First-principles data

According to DFT (PBEsol), BiSb3Te6 (C2) has a volumetric mass density of 7.171 g/cc and a mean NN distance of 3.087 Å.
At the r2SCAN meta-GGA level, In4GeP2Te (I-42m) shows a volumetric mass density of 5.163 g/cc, a mean NN distance of 2.627 Å, a unit cell dimension a of 6.130 Å, a unit cell dimension c of 12.35 Å and an average distance from the P site to its 4 nearest neighbors of 2.600 Å.
At the DFT (PBEsol) level, Ru7Ir3 (P-6m2) shows a volumetric mass density of 15.74 g/cc, a mean NN distance of 2.626 Å, a unit cell dimension a of 2.701 Å, a unit cell dimension c of 21.44 Å and an average distance from the Ir site to its 12 nearest neighbors of 2.692 Å.
At the r2SCAN meta-GGA level, VMoNi8 (Pmmm) shows a volumetric mass density of 9.163 g/cc, a mean NN distance of 2.455 Å, a unit cell dimension a of 2.518 Å, a b-axis length of 3.554 Å, a unit cell dimension c of 12.48 Å and an average distance from the Mo site to its 12 nearest neighbors of 2.547 Å.
At the DFT (PBEsol) level, Y6As2P3Te (C2/m) shows a volumetric mass density of 5.313 g/cc, a mean NN distance of 2.809 Å, a unit cell dimension a of 17.67 Å, a b-axis length of 4.041 Å, a unit cell dimension c of 8.136 Å and a lattice parameter β (conventional cell) of 103.6 degrees.
As measured, unstrained TiAl3 (I4/mmm) has a density of 3.4 g/cm³. According to r2SCAN meta-GGA, L12 titanium trialuminide (Pm-3m) (ε_biax = +0.75% in the (001) plane) has a volumetric mass density of 3.425 g/cc, a mean NN distance of 2.800 Å, a minimum first-shell distance around Al of 2.800 Å, a first-shell Al bond distance (max.) of 2.817 Å and a strain perpendicular to the (001) plane of -0.457 %.
According to r2SCAN meta-GGA, Sr2AuGa (R3m) has a volumetric mass density of 5.159 g/cc, a mean NN distance of 2.961 Å, a unit cell dimension a of 4.538 Å, a unit cell dimension c of 23.92 Å and an average distance from the Au site to its 3 nearest neighbors of 2.620 Å.
According to DFT (PBEsol), PdCoAu6 (I4/mmm) has a volumetric mass density of 17.53 g/cc, a mean NN distance of 2.764 Å, a unit cell dimension a of 3.992 Å, a unit cell dimension c of 16.01 Å and an average distance from the Co site to its 12 nearest neighbors of 2.770 Å.